Relaxed structures from a DFT study of interstitial B inside the layer in free-standing monolayer 1T-HfS2

They can include metastable forms and reference structures, such as a clean host or a free molecule. Learned potentials proposed many of the starting structures, and made any amorphous part.

A slab (BHf36S72, charge +2, net moment 1 μB), relaxed in r2SCAN+rVV10:
109
Lattice="21.7999 0 0 -10.8999 18.8793 0 0 0 19" pbc="T T F"
S 12.692 1.061 7.92
S 16.294 1.076 7.872
S 14.538 4.189 7.94
S -1.802 7.305 7.926
S 12.709 7.339 7.937
S 16.347 7.325 7.914
S -3.647 10.482 7.894
S -0.006 10.468 7.89
S 3.63 10.458 7.906
S 7.265 10.463 7.919
S 10.896 10.499 7.941
S 14.516 10.497 7.916
S -1.838 13.641 7.891
S 1.796 13.624 7.876
S 5.431 13.6 7.884
S 9.08 13.579 7.875
S -5.476 13.667 7.928
S 7.183 16.734 7.859
S -0.029 16.795 7.907
S 3.592 16.784 7.884
S 20.117 0.886 8.033
S 9.068 1.067 7.971
S 18.235 4.133 7.993
S 7.257 4.191 8.02
S 10.891 4.198 7.962
S 1.831 7.303 7.959
S 5.457 7.32 7.97
S 9.081 7.334 7.961
S 12.696 13.728 7.996
S -3.661 16.814 7.96
S 10.831 16.988 8.042
S 5.446 1.072 8.068
S 0.022 4.113 8.087
S 3.651 4.18 8.067
S -7.327 16.842 8.09
S 1.831 1.057 8.237
B 9.594 18.13 8.81
Hf 18.15 6.311 9.347
Hf -1.825 9.442 9.327
Hf 1.805 9.447 9.345
Hf 16.347 9.439 9.339
Hf 7.22 12.527 9.343
Hf -3.635 12.579 9.328
Hf -0.019 12.575 9.313
Hf 3.598 12.567 9.313
Hf 14.54 12.564 9.35
Hf 8.972 15.575 9.271
Hf -1.816 15.72 9.346
Hf 1.781 15.712 9.314
Hf 5.373 15.69 9.303
Hf 3.557 18.87 9.342
Hf 7.072 18.865 9.267
Hf 7.321 0.007 9.444
Hf 10.89 -0.002 9.371
Hf 9.104 3.16 9.433
Hf 12.707 3.155 9.384
Hf 16.322 3.165 9.397
Hf 0.01 6.324 9.389
Hf 3.665 6.336 9.443
Hf 7.288 6.305 9.432
Hf 10.903 6.296 9.397
Hf 14.521 6.297 9.37
Hf 5.443 9.433 9.37
Hf 9.086 9.429 9.384
Hf 12.713 9.429 9.371
Hf 10.902 12.555 9.399
Hf -5.418 15.726 9.392
Hf 5.506 3.18 9.529
Hf 3.788 0.023 9.578
Hf -1.83 3.215 9.55
Hf 1.911 3.267 9.576
Hf -9.031 15.689 9.555
Hf 0.406 0.231 10.003
S 9.109 17.849 10.631
S 18.135 2.006 10.796
S 10.925 2.083 10.831
S 14.531 2.071 10.801
S 12.73 5.244 10.82
S 16.354 5.243 10.804
S -3.637 8.39 10.777
S -0.019 8.41 10.797
S 3.622 8.436 10.829
S 7.265 8.421 10.83
S 10.906 8.404 10.82
S 14.541 8.396 10.793
S -5.452 11.535 10.778
S -1.827 11.531 10.762
S 1.793 11.539 10.766
S 5.422 11.547 10.786
S 12.717 11.543 10.806
S 9.058 11.55 10.801
S -3.625 14.659 10.798
S -0.01 14.663 10.767
S 3.597 14.664 10.758
S 7.223 14.673 10.76
S 10.803 14.704 10.8
S -1.783 17.799 10.83
S 1.81 17.802 10.787
S 5.418 17.8 10.759
S 7.321 2.092 10.903
S -1.839 5.283 10.869
S 1.823 5.348 10.922
S 5.471 5.295 10.903
S 9.106 5.259 10.858
S -7.243 14.647 10.873
S -5.357 17.785 10.924
S 3.698 2.136 10.995
S 0.022 2.308 11.136
S -8.887 17.745 11.141

A slab (BHf36S72, net moment 1 μB), relaxed in r2SCAN+rVV10:
109
Lattice="21.7999 0 0 -10.8999 18.8793 0 0 0 19" pbc="T T F"
S 19.984 1.347 7.897
S 7.428 16.675 7.889
S 10.741 16.675 7.889
S 1.745 1.042 7.955
S 5.421 1.046 7.958
S 12.748 1.046 7.958
S 16.425 1.042 7.956
S 9.085 1.05 7.965
S 3.617 4.214 7.994
S 7.263 4.207 7.996
S 10.906 4.207 7.996
S 14.553 4.214 7.994
S -0.003 4.264 8.028
S 18.173 4.264 8.028
S -1.815 7.367 8.045
S 1.821 7.365 8.04
S 5.454 7.354 8.049
S 12.716 7.354 8.049
S 16.348 7.365 8.04
S -3.639 10.489 8.024
S 0.009 10.489 8.025
S 3.659 10.484 8.048
S 14.511 10.484 8.047
S -5.478 13.623 8
S -1.815 13.635 7.987
S 1.848 13.623 8
S -7.344 16.741 7.988
S 3.714 16.741 7.989
S -3.643 16.78 7.954
S 0.013 16.78 7.954
S 9.085 7.357 8.062
S 7.286 10.499 8.114
S 10.884 10.499 8.114
S 5.512 13.63 8.089
S 12.658 13.63 8.089
S 9.085 13.682 8.231
B 9.085 17.388 8.222
Hf 7.47 18.851 9.339
Hf 10.699 18.851 9.339
Hf 3.553 0.009 9.376
Hf 7.246 0.008 9.393
Hf 10.924 0.009 9.394
Hf 14.617 0.009 9.376
Hf 1.775 3.132 9.407
Hf 5.425 3.134 9.402
Hf 9.085 3.134 9.412
Hf 12.745 3.134 9.402
Hf 16.394 3.132 9.407
Hf -3.636 12.598 9.43
Hf 0.005 12.597 9.431
Hf -1.815 15.745 9.406
Hf -5.449 15.756 9.388
Hf 1.818 15.756 9.389
Hf -1.815 3.183 9.526
Hf -3.629 6.305 9.486
Hf -0.002 6.306 9.486
Hf 3.62 6.28 9.468
Hf 7.261 6.271 9.471
Hf 10.909 6.271 9.471
Hf 14.55 6.28 9.468
Hf -5.442 9.439 9.482
Hf 1.812 9.439 9.483
Hf 5.447 9.419 9.515
Hf 9.085 9.408 9.549
Hf 12.722 9.419 9.515
Hf -1.815 9.456 9.472
Hf 3.638 12.566 9.46
Hf 14.531 12.566 9.459
Hf -9.055 15.708 9.54
Hf 5.424 15.708 9.541
Hf 7.27 12.547 9.585
Hf 10.9 12.547 9.584
Hf 9.085 15.651 9.865
S 3.61 2.077 10.832
S 7.255 2.085 10.837
S 10.914 2.085 10.837
S 14.56 2.077 10.833
S -3.644 14.716 10.842
S 0.014 14.716 10.843
S -5.483 17.842 10.812
S -1.815 17.843 10.821
S 1.852 17.842 10.812
S -9.176 17.861 10.794
S 5.546 17.861 10.794
S -0.007 2.072 10.854
S 18.177 2.072 10.854
S 1.818 5.224 10.894
S 5.442 5.207 10.883
S 9.085 5.207 10.887
S 12.728 5.208 10.883
S 16.351 5.224 10.894
S -1.815 5.312 10.94
S -3.634 8.428 10.92
S 0.003 8.428 10.92
S 3.621 8.378 10.925
S 7.255 8.352 10.949
S 10.915 8.352 10.949
S 14.548 8.379 10.924
S -5.443 11.568 10.896
S -1.815 11.578 10.881
S 1.813 11.568 10.896
S -7.258 14.706 10.895
S 3.628 14.705 10.896
S 5.411 11.521 10.962
S 9.085 11.498 11.018
S 12.759 11.521 10.962
S 7.178 14.651 11.069
S 10.992 14.651 11.069
S 9.085 17.902 11.111

A slab (BHf36S72, net moment 1 μB), relaxed in r2SCAN+rVV10:
109
Lattice="21.7999 0 0 -10.8999 18.8793 0 0 0 19" pbc="T T F"
S 19.983 1.309 7.826
S 1.829 1.085 7.896
S 16.338 1.086 7.897
S 5.431 1.044 7.978
S 9.084 1.046 7.978
S 12.737 1.044 7.978
S 3.642 4.222 7.976
S 7.268 4.202 8.001
S 10.901 4.202 8.002
S 14.526 4.223 7.976
S 0.022 4.279 7.961
S 18.145 4.279 7.961
S -1.816 7.392 7.992
S 1.835 7.381 8.009
S 5.462 7.35 8.037
S 12.706 7.35 8.038
S 16.333 7.381 8.009
S -3.645 10.513 8.014
S 0.013 10.513 8.014
S -5.487 13.637 8.022
S -1.816 13.644 8.004
S 1.855 13.637 8.022
S -7.364 16.74 8.041
S 3.733 16.741 8.041
S -3.652 16.777 7.985
S 0.02 16.777 7.985
S 9.084 7.345 8.072
S 3.663 10.5 8.056
S 7.285 10.469 8.131
S 10.883 10.469 8.131
S 14.505 10.5 8.057
S 7.47 16.694 8.124
S 10.698 16.691 8.125
S 5.522 13.639 8.154
S 9.084 13.569 8.243
S 12.646 13.64 8.154
B 9.084 17.322 8.899
Hf -0.058 0.141 9.243
Hf 18.226 0.14 9.245
Hf 3.593 0.006 9.415
Hf 7.254 0.001 9.411
Hf 10.915 0.001 9.412
Hf 14.575 0.007 9.416
Hf 5.441 3.135 9.413
Hf 9.084 3.129 9.427
Hf 12.726 3.136 9.413
Hf -1.816 3.246 9.39
Hf 1.813 3.182 9.388
Hf 16.355 3.182 9.389
Hf -3.635 6.338 9.426
Hf 0.003 6.338 9.425
Hf 3.629 6.293 9.449
Hf 14.54 6.293 9.449
Hf -1.816 9.474 9.445
Hf -3.636 12.609 9.45
Hf 0.004 12.609 9.449
Hf -1.817 15.747 9.428
Hf -5.458 15.751 9.436
Hf 1.824 15.751 9.436
Hf 7.264 6.262 9.48
Hf 10.904 6.263 9.481
Hf 5.432 9.4 9.519
Hf 12.737 9.399 9.519
Hf -5.443 9.458 9.466
Hf 1.812 9.458 9.466
Hf -7.263 12.584 9.491
Hf 3.632 12.583 9.492
Hf 9.083 9.375 9.582
Hf 7.228 12.459 9.637
Hf 10.941 12.457 9.638
Hf -9.072 15.731 9.609
Hf 5.44 15.733 9.608
Hf 9.086 15.303 9.96
S -0.023 2.12 10.798
S 3.601 2.107 10.837
S 14.567 2.107 10.838
S 18.191 2.122 10.799
S -1.816 17.843 10.848
S 9.084 17.781 10.772
S -9.178 17.925 10.823
S 5.547 17.924 10.823
S 7.255 2.087 10.855
S 10.913 2.088 10.856
S 1.803 5.245 10.866
S 5.431 5.213 10.884
S 9.084 5.203 10.903
S 12.738 5.213 10.884
S 16.365 5.246 10.866
S -1.816 5.302 10.863
S -3.626 8.419 10.889
S -0.005 8.419 10.888
S 3.604 8.368 10.92
S 14.565 8.369 10.92
S -5.434 11.553 10.909
S -1.816 11.567 10.888
S 1.802 11.553 10.909
S -7.248 14.698 10.949
S -3.639 14.712 10.874
S 0.008 14.712 10.874
S 3.616 14.699 10.948
S -5.478 17.852 10.856
S 1.846 17.852 10.856
S 7.241 8.331 10.964
S 10.927 8.331 10.964
S 5.382 11.475 11.007
S 12.786 11.475 11.008
S 9.084 11.441 11.058
S 7.125 14.55 11.172
S 11.045 14.549 11.174

A slab (BHf36S72, net moment 1 μB), relaxed in r2SCAN+rVV10:
109
Lattice="21.7999 0 0 -10.8999 18.8793 0 0 0 19" pbc="T T F"
S 10.94 16.602 7.512
S 1.977 1.205 7.608
S 19.853 1.248 7.697
S 9.096 13.543 7.725
S 7.203 16.79 7.656
S 7.283 10.45 7.812
S 3.602 10.475 7.84
S 12.757 13.533 7.792
S 5.411 13.612 7.751
S 3.571 16.816 7.814
S 5.487 1.102 7.878
S 9.072 1.064 7.932
S 12.695 1.085 7.922
S 16.303 1.122 7.866
S 3.627 4.21 7.906
S 7.313 4.217 7.889
S 1.766 7.33 7.926
S 5.468 7.344 7.858
S 9.133 7.331 7.894
S -0.043 10.481 7.937
S 10.948 10.453 7.881
S -1.856 13.648 7.933
S 1.764 13.64 7.857
S -3.668 16.809 7.93
S -0.049 16.807 7.903
S -7.304 16.854 7.894
S 10.938 4.202 7.953
S 14.582 4.206 8.007
S -1.813 7.315 8.035
S 12.768 7.331 7.984
S 16.391 7.322 8.045
S -3.642 10.478 7.999
S 14.562 10.478 7.985
S -5.465 13.639 7.956
S -0.023 4.155 8.062
S 18.289 4.155 8.129
Hf 21.774 0.008 8.538
Hf 12.669 15.572 9.045
Hf 9.054 15.745 9.037
Hf 3.6 0.127 9.232
Hf 3.617 12.585 9.248
Hf 7.247 12.591 9.174
Hf 5.424 15.726 9.157
Hf 7.258 18.848 9.161
Hf 14.535 0.01 9.307
Hf 5.466 3.2 9.306
Hf 3.628 6.301 9.304
Hf 7.272 6.311 9.316
Hf 1.817 9.437 9.331
Hf 5.443 9.445 9.264
Hf 9.076 9.426 9.291
Hf 10.845 12.543 9.269
Hf -0.01 12.589 9.344
Hf 1.798 15.741 9.288
Hf 7.255 0.034 9.378
Hf 10.897 0.015 9.362
Hf 12.745 3.148 9.41
Hf 16.416 3.138 9.427
Hf 1.816 3.153 9.404
Hf 9.099 3.166 9.368
Hf 10.921 6.294 9.388
Hf -1.815 9.431 9.435
Hf 12.729 9.431 9.402
Hf -7.238 12.552 9.412
Hf -3.636 12.601 9.394
Hf -5.485 15.775 9.353
Hf -1.839 15.751 9.362
Hf -3.577 6.225 9.506
Hf 0.011 6.283 9.48
Hf 14.565 6.281 9.46
Hf -5.422 9.403 9.454
Hf -1.614 2.944 9.628
B 0.365 1.228 10.425
S 9.169 17.825 10.368
S 7.294 14.717 10.552
S 10.879 14.769 10.561
S 5.493 17.786 10.638
S -9.465 18.49 10.625
S 3.664 8.429 10.738
S 7.264 8.427 10.733
S 1.84 11.565 10.743
S 5.464 11.573 10.664
S 9.049 11.578 10.692
S 3.663 14.697 10.664
S -7.407 14.768 10.703
S -5.556 17.889 10.744
S 18.207 1.926 10.812
S 14.551 2.048 10.817
S 3.698 2.133 10.765
S 7.261 2.131 10.789
S 10.899 2.097 10.815
S 1.91 5.314 10.828
S 5.473 5.282 10.755
S 9.075 5.266 10.793
S 0.04 8.429 10.848
S 10.872 8.416 10.796
S -1.81 11.574 10.826
S 12.663 11.578 10.778
S -3.679 14.729 10.803
S 0.002 14.706 10.764
S -1.836 17.848 10.8
S 1.828 17.818 10.753
S -1.769 5.235 10.936
S 12.711 5.239 10.856
S 16.359 5.203 10.91
S -3.617 8.41 10.902
S 14.524 8.403 10.877
S -5.461 11.573 10.859
S 0.181 2.632 11.488

A slab (BHf36S72, charge +1), relaxed in r2SCAN+rVV10:
109
Lattice="21.7999 0 0 -10.8999 18.8793 0 0 0 19" pbc="T T F"
S 2.009 1.112 7.821
S 10.942 16.585 7.821
S -7.191 16.739 7.95
S 5.54 1.079 8.007
S 12.736 13.543 8.007
S -5.412 13.583 8.04
S -3.569 16.776 8.04
S 9.119 1.066 8.088
S 12.722 1.064 8.143
S 3.637 4.225 8.056
S 7.264 4.219 8.102
S 10.881 4.215 8.124
S 14.485 4.224 8.145
S 12.691 7.35 8.124
S 16.34 7.33 8.143
S 5.427 7.35 8.137
S 9.061 7.356 8.128
S -3.617 10.456 8.119
S 0.002 10.473 8.145
S 7.249 10.506 8.137
S 10.879 10.481 8.102
S 14.536 10.45 8.088
S -1.782 13.616 8.101
S 1.832 13.643 8.145
S 9.06 13.618 8.056
S 0.037 16.786 8.12
S 20.023 1.027 8.244
S 16.343 1.081 8.213
S -0.134 4.158 8.181
S 18.137 4.186 8.213
S -1.841 7.319 8.164
S 1.788 7.329 8.154
S 3.626 10.494 8.156
S 5.448 13.667 8.154
S 3.642 16.816 8.164
S 7.233 16.918 8.181
Hf -10.53 18.667 9.002
Hf 1.834 3.166 9.382
Hf -8.987 15.626 9.372
Hf -5.388 15.698 9.418
Hf 9.076 15.709 9.382
Hf -7.125 18.851 9.372
Hf 5.464 3.147 9.517
Hf 9.078 3.16 9.547
Hf 12.703 9.439 9.547
Hf -7.233 12.542 9.487
Hf -3.606 12.567 9.521
Hf 10.908 12.575 9.517
Hf -1.785 15.72 9.522
Hf -3.577 18.874 9.487
Hf 10.907 0.006 9.558
Hf 14.502 0.023 9.614
Hf 12.679 3.167 9.586
Hf 16.261 3.199 9.615
Hf -0.026 6.271 9.579
Hf 3.621 6.303 9.573
Hf 7.255 6.301 9.565
Hf 10.876 6.308 9.569
Hf 14.497 6.317 9.586
Hf 18.131 6.31 9.613
Hf -1.814 9.429 9.588
Hf 1.806 9.436 9.586
Hf 5.441 9.446 9.58
Hf 9.071 9.448 9.565
Hf 16.35 9.432 9.557
Hf 0.013 12.58 9.57
Hf 3.632 12.599 9.586
Hf 7.253 12.593 9.574
Hf 1.828 15.737 9.589
Hf 5.457 15.768 9.58
Hf 18.069 0.116 9.77
Hf 19.835 3.175 9.77
B 20.432 0.791 10.106
S -9.039 17.806 10.73
S 3.591 2.041 10.847
S 10.928 14.751 10.847
S -0.024 1.873 10.875
S -7.241 14.689 10.873
S -3.637 14.687 10.93
S -5.441 17.807 10.873
S 9.266 17.966 10.875
S 7.244 2.076 10.951
S 10.861 2.1 11.001
S 14.455 2.118 11.046
S 1.807 5.136 10.954
S 5.431 5.212 10.98
S 9.059 5.245 10.999
S 12.678 5.268 11.018
S 16.294 5.303 11.046
S -3.65 8.412 11.028
S -0.003 8.37 11.022
S 3.627 8.373 11.017
S 7.26 8.395 11.007
S 10.888 8.413 10.999
S 14.512 8.425 11.001
S -1.819 11.542 10.999
S 1.819 11.537 11.019
S -5.448 11.552 10.964
S 5.463 11.553 11.018
S 9.103 11.571 10.981
S 12.725 11.569 10.951
S -0.005 14.685 10.999
S 3.651 14.698 11.022
S 7.357 14.748 10.954
S -1.828 17.822 10.964
S 1.791 17.836 11.028
S -1.836 5.279 11.101
S 5.411 17.831 11.101
S 17.952 2.222 11.179

A slab (BHf36S72, charge +1), relaxed in r2SCAN+rVV10:
109
Lattice="21.7999 0 0 -10.8999 18.8793 0 0 0 19" pbc="T T F"
S 10.901 16.345 7.751
S 1.934 1.207 7.907
S 19.867 1.207 7.908
S -7.264 16.767 8.132
S 7.266 16.768 8.132
S 5.517 1.112 8.157
S 16.284 1.113 8.158
S 0.001 4.204 8.239
S 9.078 13.526 8.222
S 12.724 13.526 8.222
S -3.621 16.783 8.231
S 3.623 16.783 8.231
S 9.097 1.076 8.274
S 12.705 1.076 8.275
S 3.651 4.242 8.27
S 7.289 4.227 8.312
S 10.901 4.218 8.341
S 14.513 4.228 8.312
S 18.15 4.243 8.271
S -1.822 7.346 8.322
S 1.823 7.346 8.321
S 10.901 10.44 8.341
S -3.64 10.471 8.333
S 0.001 10.476 8.328
S 3.641 10.471 8.333
S 7.273 10.458 8.348
S 14.528 10.458 8.348
S -5.455 13.6 8.269
S -1.817 13.618 8.29
S 1.819 13.618 8.291
S 5.457 13.6 8.27
S 0.001 16.788 8.266
S 5.46 7.345 8.353
S 9.089 7.34 8.372
S 12.712 7.34 8.372
S 16.341 7.345 8.353
Hf 10.9 18.67 8.512
Hf 3.683 0.035 9.44
Hf 18.119 0.036 9.439
Hf 9.126 15.686 9.491
Hf 12.677 15.687 9.491
Hf 1.825 3.143 9.613
Hf 19.973 3.147 9.614
Hf -5.456 15.729 9.636
Hf 5.457 15.73 9.637
Hf 7.281 -0.001 9.667
Hf 10.901 0.001 9.709
Hf 14.521 -0.001 9.668
Hf 5.463 3.165 9.694
Hf 16.337 3.165 9.695
Hf 0.001 6.298 9.732
Hf 10.901 12.548 9.714
Hf -3.634 12.586 9.735
Hf 0.001 12.587 9.742
Hf 3.636 12.586 9.736
Hf 7.269 12.583 9.743
Hf 14.532 12.584 9.743
Hf -1.817 15.731 9.692
Hf 1.819 15.731 9.692
Hf 9.086 3.149 9.758
Hf 12.714 3.149 9.758
Hf -3.634 6.303 9.767
Hf 3.634 6.3 9.767
Hf 7.269 6.297 9.797
Hf 10.9 6.291 9.816
Hf 14.531 6.297 9.798
Hf -5.451 9.443 9.791
Hf -1.816 9.443 9.769
Hf 1.818 9.442 9.77
Hf 5.452 9.441 9.791
Hf 9.079 9.43 9.81
Hf 12.721 9.429 9.81
B 0 0.295 10.681
S -9.352 18.021 10.673
S 9.354 18.021 10.674
S 3.588 2.012 11.013
S 18.213 2.013 11.013
S -7.339 14.762 11.046
S 7.342 14.762 11.046
S 10.901 14.779 11.023
S -5.547 17.868 11.01
S 5.549 17.869 11.011
S 7.235 2.071 11.139
S 14.567 2.071 11.14
S -1.799 5.163 11.133
S 1.8 5.162 11.133
S -3.669 14.724 11.122
S 0.001 14.708 11.145
S 3.671 14.724 11.123
S -1.84 17.836 11.127
S 1.841 17.836 11.127
S 0.001 2.061 11.248
S 10.901 2.076 11.177
S 5.432 5.202 11.191
S 9.075 5.22 11.227
S 12.726 5.22 11.228
S 16.369 5.203 11.192
S -3.621 8.38 11.215
S 0.001 8.363 11.195
S 3.623 8.379 11.215
S 7.259 8.388 11.24
S 10.901 8.391 11.249
S 14.542 8.388 11.241
S -5.452 11.563 11.193
S -1.82 11.553 11.185
S 1.821 11.553 11.186
S 5.454 11.563 11.194
S 9.096 11.574 11.196
S 12.706 11.574 11.196

A slab (BHf36S72, charge +1), relaxed in r2SCAN+rVV10:
109
Lattice="21.7999 0 0 -10.8999 18.8793 0 0 0 19" pbc="T T F"
S 1.899 1.122 7.854
S 10.878 16.674 7.854
S -7.224 16.757 7.937
S 5.497 1.084 7.994
S 19.961 1.062 7.988
S 3.658 4.257 8.03
S -5.419 13.596 8.018
S 9.043 13.582 8.03
S 12.71 13.577 7.995
S -3.583 16.775 8.018
S 12.736 1.045 8.105
S 9.11 1.061 8.056
S 7.254 4.223 8.083
S 10.871 4.215 8.076
S 14.476 4.229 8.075
S 16.363 7.328 8.104
S 5.426 7.357 8.139
S 9.052 7.36 8.11
S 12.685 7.358 8.076
S -3.608 10.459 8.104
S -0.001 10.475 8.148
S 7.242 10.503 8.139
S 10.869 10.486 8.083
S 14.536 10.46 8.056
S -1.783 13.617 8.095
S 1.829 13.644 8.149
S 0.039 16.776 8.105
S 16.377 1.058 8.164
S -0.098 4.131 8.187
S 18.173 4.169 8.164
S -1.824 7.312 8.155
S 1.792 7.33 8.167
S 3.623 10.495 8.166
S 5.449 13.663 8.168
S 3.656 16.804 8.155
S 7.275 16.9 8.188
Hf -10.719 18.774 8.997
Hf 1.914 3.24 9.34
Hf 9.052 15.6 9.339
Hf -7.236 12.552 9.448
Hf -9.018 15.665 9.372
Hf -5.407 15.708 9.4
Hf -7.176 18.858 9.372
Hf -3.588 18.871 9.448
Hf 10.922 0.006 9.524
Hf 5.498 3.143 9.516
Hf 9.098 3.156 9.508
Hf 12.702 3.159 9.522
Hf 16.299 3.177 9.51
Hf 10.887 6.301 9.529
Hf 14.515 6.3 9.522
Hf 12.717 9.423 9.508
Hf 16.357 9.418 9.523
Hf 10.928 12.547 9.516
Hf -3.611 12.567 9.51
Hf -1.788 15.724 9.51
Hf 14.553 0.033 9.595
Hf -0.053 6.242 9.59
Hf 3.628 6.343 9.59
Hf 7.264 6.3 9.561
Hf 18.149 6.261 9.594
Hf -1.821 9.416 9.589
Hf 1.789 9.436 9.586
Hf 5.436 9.448 9.582
Hf 9.076 9.439 9.562
Hf 0.008 12.582 9.577
Hf 3.623 12.613 9.587
Hf 7.221 12.566 9.59
Hf 1.836 15.749 9.59
Hf 5.469 15.805 9.59
Hf 18.24 0.17 9.699
Hf 19.875 3 9.698
S -9.129 17.857 10.685
B 20.305 0.866 10.759
S 3.583 2.058 10.829
S -7.267 14.707 10.849
S 10.909 14.749 10.829
S -5.47 17.82 10.849
S 7.251 2.07 10.929
S -5.465 11.555 10.932
S 12.734 11.565 10.929
S -3.656 14.697 10.91
S -1.838 17.835 10.932
S -0.006 1.857 11.047
S 10.869 2.104 10.957
S 14.461 2.131 10.986
S 1.821 5.136 10.959
S -1.836 5.202 11.049
S 5.441 5.211 10.974
S 9.075 5.237 10.97
S 12.69 5.26 10.961
S 16.286 5.292 10.986
S -3.659 8.394 11.002
S -0.01 8.361 11.024
S 3.625 8.383 11.035
S 7.265 8.392 11.004
S 10.903 8.402 10.97
S 14.513 8.415 10.957
S -1.833 11.543 10.993
S 1.813 11.54 11.022
S 5.453 11.549 11.035
S 9.108 11.562 10.974
S -0.012 14.696 10.993
S 3.655 14.708 11.024
S 7.364 14.735 10.959
S 1.802 17.852 11.003
S 5.478 17.87 11.049
S 9.291 17.961 11.046
S 17.883 2.263 11.146

A slab (BHf36S72, charge +1, net moment 2 μB), relaxed in r2SCAN+rVV10:
109
Lattice="21.7999 0 0 -10.8999 18.8793 0 0 0 19" pbc="T T F"
S 1.976 1.142 7.846
S 19.825 1.143 7.846
S 10.901 16.596 7.832
S 5.52 1.093 8.144
S 16.281 1.093 8.143
S 0.001 4.194 8.143
S 3.706 4.237 8.137
S 18.096 4.237 8.137
S 9.086 13.552 8.143
S 12.716 13.552 8.143
S -7.271 16.789 8.142
S 7.272 16.789 8.141
S -1.829 7.348 8.216
S 1.831 7.348 8.216
S -3.64 10.485 8.247
S 0.001 10.49 8.235
S 3.642 10.485 8.247
S 7.275 10.472 8.248
S 14.526 10.472 8.248
S -5.452 13.623 8.215
S -1.815 13.636 8.238
S 1.816 13.636 8.238
S 5.453 13.623 8.215
S -3.623 16.793 8.209
S 0.001 16.793 8.245
S 3.624 16.793 8.209
S 9.095 1.066 8.251
S 12.706 1.066 8.251
S 7.301 4.218 8.251
S 10.9 4.207 8.276
S 14.5 4.218 8.25
S 5.47 7.346 8.254
S 9.092 7.338 8.283
S 12.709 7.338 8.282
S 16.331 7.346 8.253
S 10.9 10.45 8.251
Hf 10.9 18.875 8.717
Hf 9.096 15.634 9.447
Hf 12.706 15.634 9.448
Hf 3.715 0.06 9.455
Hf 18.086 0.061 9.454
Hf 1.911 3.186 9.452
Hf 19.89 3.186 9.452
Hf 0.001 6.295 9.614
Hf -5.446 15.732 9.614
Hf 5.447 15.732 9.614
Hf 10.901 0 9.689
Hf 5.499 3.174 9.652
Hf 9.097 3.151 9.716
Hf 12.704 3.151 9.715
Hf 16.302 3.174 9.651
Hf -3.644 6.319 9.665
Hf 3.645 6.319 9.666
Hf 7.279 6.301 9.716
Hf 10.901 6.292 9.739
Hf 14.523 6.301 9.715
Hf -5.447 9.44 9.692
Hf -1.812 9.443 9.67
Hf 1.813 9.443 9.67
Hf 5.449 9.44 9.692
Hf 9.082 9.424 9.717
Hf 12.719 9.424 9.717
Hf 10.901 12.531 9.652
Hf -7.247 12.563 9.665
Hf -3.626 12.588 9.668
Hf 0.001 12.588 9.683
Hf 3.628 12.588 9.668
Hf 7.249 12.563 9.665
Hf -1.815 15.73 9.668
Hf 1.816 15.73 9.668
Hf -3.603 18.877 9.666
Hf 3.604 18.877 9.665
S 0.001 1.844 10.825
S -9.304 17.956 10.816
S 9.306 17.956 10.816
B 0.001 0.001 11.02
S 3.579 2.066 10.964
S 18.222 2.066 10.964
S -1.802 5.147 11.012
S 1.803 5.147 11.012
S -7.347 14.744 11.015
S 7.348 14.745 11.015
S 10.901 14.746 10.961
S -5.54 17.867 11.013
S 5.542 17.867 11.013
S 7.239 2.088 11.119
S 10.901 2.085 11.146
S 14.562 2.088 11.118
S 5.43 5.224 11.113
S 16.371 5.224 11.113
S 0.001 8.349 11.089
S -3.622 8.375 11.123
S 3.623 8.375 11.123
S 7.257 8.396 11.147
S 14.544 8.395 11.147
S -1.822 11.535 11.112
S 1.823 11.535 11.112
S -5.456 11.554 11.117
S 5.457 11.555 11.117
S 9.09 11.566 11.112
S 12.711 11.566 11.112
S -3.668 14.704 11.088
S 0.001 14.69 11.116
S 3.67 14.704 11.087
S -1.833 17.827 11.118
S 1.834 17.827 11.118
S 9.075 5.238 11.163
S 12.726 5.238 11.162
S 10.901 8.4 11.168
